Crystal & Space group & System & Functional & Remark & Result \\
\hline
fcc Ir & Fm-3m & Ta on Ir's site & r2SCAN & the same calculation in PBEsol missed its lab check & relaxation volume 2.9 Å³; slope of the formation energy with tensile biaxial strain in the (111) plane -101 meV/%; slope of the formation energy with tensile strain under uniaxial stress along [100] -30 meV/% \\
HfSi2 & Cmcm & interstitial Hf & r2SCAN + dilute-defect thermodynamics & not checked against measurements & effective formation energy at low temperature (stoichiometric crystal) 6.53 eV \\
wurtzite gallium nitride & P63mc, #186 & F–F defect pair (F_N–F_i), ground-state structure at each charge state q & r2SCAN & not checked against measurements & lowest principal value of the elastic dipole (positive if it expands the crystal) (charge +1, Fermi level at the valence band top) 11.4 eV; middle principal value of the elastic dipole (positive if it expands the crystal) (charge +1, Fermi level at the valence band top) 15.3 eV; highest principal value of the elastic dipole (positive if it expands the crystal) (charge +1, Fermi level at the valence band top) 21.8 eV \\
amorphous Al2O3 with 7.2×10¹⁴ F atoms/cm² & - & reaction Al* + F* + HCl(g) → AlCl* + HF(g) at a top Al atom (originally bonded to 2 O and 2 F), 1.11 nm² surface cell & RPBE//r2SCAN+rVV10 & not checked against measurements; one patch of a glass that a learned potential made; the surface is metastable, as it has a lower form & reaction energy of the ligand's uptake 0.29 eV \\